DFT results

We ran r2SCAN on AlSiSrZn2 (I4mm) and found that its electrical resistivity at 300 K is 15.6 micro-ohm cm.
We ran r2SCAN on Ti4CN3 (P-3m1) and found that its electrical resistivity at 300 K is 27.8 micro-ohm cm.
When Ag5Pt (P4/mmm) is calculated with r2SCAN, the electrical resistivity at 300 K is 2.9 micro-ohm cm.
We ran r2SCAN on TiVMo6 (P4/mmm) and found that its electrical resistivity at 300 K is 6.0 micro-ohm cm.
When Sr2CuGa3 (P-6m2) is calculated with r2SCAN, the electrical resistivity at 300 K is 36.7 micro-ohm cm.
When AlV2 (Fmmm) is calculated with PBEsol, the electrical resistivity at 300 K is 29.7 micro-ohm cm.
We ran r2SCAN on AlMoNSi (P6_3mc) and found that its electrical resistivity at 300 K is 54.0 micro-ohm cm.
When Lu3GaN (Pm-3m) (on the lattice of Sc3GaN) is calculated with PBEsol, the electrical resistivity at 300 K is 19.1 micro-ohm cm.
We ran r2SCAN on AlCu2Nb3 (P4/mmm) and found that its electrical resistivity at 300 K is 19.3 micro-ohm cm.
We ran r2SCAN on IrPd2Zn (I4/mmm) and found that its electrical resistivity at 300 K is 40.1 micro-ohm cm.
When rock-salt titanium(III) nitride (+1.2% shear deformation between [001] and [110]) is calculated with r2SCAN, the electrical resistivity at 300 K is 16.6 micro-ohm cm. In the lab, unstrained TiN (rock-salt, Fm-3m) shows a resistivity of 25 μΩ cm.
When Al3CuSc2 (R-3m) is calculated with PBEsol, the electrical resistivity at 300 K is 17.6 micro-ohm cm.
When BaCuSn3 (I4mm) is calculated with r2SCAN, the electrical resistivity at 300 K is 17.0 micro-ohm cm.
We ran r2SCAN on Al2N2TaTi3 (P3m1) and found that its electrical resistivity at 300 K is 25.5 micro-ohm cm.
We ran r2SCAN on CaPt4YZn2 (P-6m2) and found that its electrical resistivity at 300 K is 23.8 micro-ohm cm.
We ran PBEsol on Nb2Si2Ti (P4/mbm) and found that its electrical resistivity at 300 K is 27.4 micro-ohm cm.
We ran PBEsol on Ga4InRhY (P4/mmm) and found that its electrical resistivity at 300 K is 14.2 micro-ohm cm.
We ran r2SCAN on Al2HfSi (I4/mmm) and found that its electrical resistivity at 300 K is 20.6 micro-ohm cm.
When Hf2NSn (P6_3/mmc) (constrained to the Ti2SnN lattice) is calculated with PBEsol, the electrical resistivity at 300 K is 10.5 micro-ohm cm.
When Cu2P (Fm-3m) is calculated with PBEsol, the electrical resistivity at 300 K is 6.7 micro-ohm cm.
When Al3Hf2Ta2 (P6/mmm) is calculated with PBEsol (remark: doubtful: two programs disagree under PBEsol), the electrical resistivity at 300 K is 46.3 micro-ohm cm.
We ran r2SCAN on ordered TaW0.5Mo0.5P2 (P-6m2) and found that its electrical resistivity at 300 K is 17.0 micro-ohm cm.
We ran PBEsol on ScIrCu6 (Fm-3m) and found that its electrical resistivity at 300 K is 47.9 micro-ohm cm.
We ran r2SCAN on Ge2IrLaSi (I4mm) and found that its electrical resistivity at 300 K is 23.6 micro-ohm cm.
When IrMgPtZn (F-43m) is calculated with r2SCAN, the electrical resistivity at 300 K is 3.4 micro-ohm cm.
We ran r2SCAN on AuHfNi4 (F-43m) and found that its electrical resistivity at 300 K is 12.5 micro-ohm cm.
We ran r2SCAN on dizirconium carbide (Zr2C) (R-3m) and found that its electrical resistivity at 300 K is 25.5 micro-ohm cm.
We ran PBEsol on ZnScIrPt (F-43m) and found that its electrical resistivity at 300 K is 11.7 micro-ohm cm.
When Lu3N2 (P-3m1) is calculated with PBEsol, the electrical resistivity at 300 K is 19.0 micro-ohm cm.
We ran PBEsol on CInTi3 (Cmmm) and found that its electrical resistivity at 300 K is 47.2 micro-ohm cm.
When LaSbScTe (R3m) is calculated with r2SCAN, the electrical resistivity at 300 K is 24.1 micro-ohm cm.
When Y2MgAl (P4/mmm) is calculated with PBEsol, the electrical resistivity at 300 K is 43.4 micro-ohm cm.